When MgNbMo2 (P2/m) is calculated with PET-MAD-S 1.6 (machine-learned potential), the enthalpy of formation is 0.20 eV/atom.
When TiNb2N3 (P4/mmm) is calculated with WC (remark: doubtful: it includes the strain energy of another functional's geometry), the enthalpy of formation is -1.41 eV/atom.
When dibasic lead sulfate (Pb3SO6) (P21/m) is calculated with DFT (LDA) (remark: doubtful: it includes the strain energy of another functional's geometry), the enthalpy of formation is -1.61 eV/atom. When it is measured, the formation enthalpy is -334.4 kcal/mol (298 K).
We ran MACE-MPA-0 (machine-learned potential) on rhombohedral intermetallic CoNi2Cu2 (R3m) and found that its enthalpy of formation is 0.03 eV/atom.
When monoclinic strontium hafnium arsenide SrHfAs6 (Cm) is calculated with DFT-r2SCAN (remark: doubtful: it includes the strain energy of another functional's geometry), the enthalpy of formation is -0.43 eV/atom.
When tetragonal scandium yttrium aluminum oxide ScYAl2O6 (I-42m) is calculated with DFT-PBEsol, the enthalpy of formation is -3.28 eV/atom.
We ran DFT (LDA) on Cs2PdAuF6 (Fm-3m) and found that its enthalpy of formation is -2.10 eV/atom.
We ran revTPSS on tetragonal intermetallic Au2AgSn2 (I41/amd) (remark: doubtful: it includes the strain energy of another functional's geometry) and found that its enthalpy of formation is -0.03 eV/atom.
We ran MACE-MPA-0 (machine-learned potential) on rhombohedral yttrium lutetium aluminum oxide YLuAl2O6 (R3) and found that its enthalpy of formation is -3.45 eV/atom.
We ran DFT-PBEsol on monoclinic ZnSe2O5 (C2/c) and found that its enthalpy of formation is -1.01 eV/atom. In the lab, ZnSe2O5 (Pbcn) shows a formation enthalpy of -888.3 kJ/mol (single crystal, 298.15 K, solution calorimetry).
We ran DFT-PBE on tetragonal K2WF4Cl2 (P4/mmm) and found that its enthalpy of formation is -1.77 eV/atom.
We ran MACE-MPA-0 (machine-learned potential) on trigonal iron iridium nickel silicide Fe3Ir4Ni2Si3 (P-3m1) and found that its enthalpy of formation is -0.29 eV/atom.
When tetragonal strontium calcium ruthenium oxide SrCaRu2O6 (I-42m) is calculated with SCAN (remark: doubtful: it includes the strain energy of another functional's geometry), the enthalpy of formation is -2.03 eV/atom.
We ran revPBE on rhombohedral intermetallic Li4Au2InSn (R3m) and found that its enthalpy of formation is -0.50 eV/atom.
We ran revPBE on tetragonal intermetallic BaReBi2 (I-4m2) (remark: doubtful: it includes the strain energy of another functional's geometry) and found that its enthalpy of formation is 0.12 eV/atom.
When rhombohedral Sr2NCl (R-3m) is calculated with PET-MAD-S 1.6 (machine-learned potential), the enthalpy of formation is -1.71 eV/atom.
We ran DFT (LDA) on rhombohedral HgPbSTe (R3m) and found that its enthalpy of formation is -0.35 eV/atom.
When In5PAs4 (R3m) is calculated with DFT-PBE (remark: doubtful: it includes the strain energy of another functional's geometry), the enthalpy of formation is -0.21 eV/atom.
We ran DFT-r2SCAN on Ti2MoFe (P2/m) (remark: doubtful: it includes the strain energy of another functional's geometry) and found that its enthalpy of formation is 0.02 eV/atom.
When trigonal SnHfSi2O8 (P3m1) is calculated with DFT-PBEsol, the enthalpy of formation is -2.40 eV/atom.
When orthorhombic HfSi3CGe3 (Pmm2) is calculated with DFT-PBEsol, the enthalpy of formation is 0.12 eV/atom.
When FePtPd2Ni4 (Pmm2) is calculated with PET-OMat-S (machine-learned potential), the enthalpy of formation is -0.05 eV/atom.
When Sn2CSi (P-4m2) is calculated with PW91, the enthalpy of formation is 0.66 eV/atom.
We ran DFT-PBEsol on rhombohedral AgAlSSe (R3m) (remark: doubtful: it includes the strain energy of another functional's geometry) and found that its enthalpy of formation is -0.52 eV/atom.